At the PBEsol on r2SCAN geometries level, Li diffusion by exchange with a vacancy in tetragonal IrO2 (#136) (on the Ir sublattice, in a pair with one Ir vacancy) (remark: not checked against measurements; a structure wasn't relaxed in its final electronic state; activation energies built on it missed their lab check) shows a migration barrier Em (∥ [001]) of 4.35 eV, an upper bound on the migration barrier within the (110) plane of 4.56 eV and an Em (3D), upper bound of 5.13 eV.
According to HSE06, Si on Zr's site next to Si on Zr's site in monoclinic ZrO2 (P21/c) (charge -1, spin 1/2, about C1 symmetry, nucleus: Zr with 7 O at 2.07 to 2.26 Å, 3.37 Å from the atom with the most spin) (remark: hardly checked against measurements for such a metal; this charge is never the stable one; the orbital term is left out, and may be large; the isotropic part lacks core polarization) has an axial hyperfine parameter b of ⁹¹Zr (defined by A∥ = a + 2b) of -4.89 MHz.
According to r2SCAN on HSE06 geometries, the N–N complex (NO–NO) in A-type La2O3 (charge -1, spin 1/2, on the O site with 6 La at a mean 2.73 Å and the O site with 4 La at a mean 2.39 Å, about Cs symmetry, nucleus: N with 4 La at 2.34 to 2.39 Å, part of the defect, 3.12 Å from the atom with the most spin) (remark: this charge is never the stable one) has a ¹⁴N quadrupole coupling constant e²qQ/h of 0.82 MHz and a Voronoi spin population of the atom of 0.069 electrons.
At the r2SCAN level, Co substituting for Al (CoAl) in alpha-Al2O3 (#167) (spin state with total moment 3 μB for defect charge -1 and 2 μB for defect charge -2) (remark: such values missed their lab check) shows an emission FWHM at 0 K for hole capture in charge state -2 of 0.72 eV.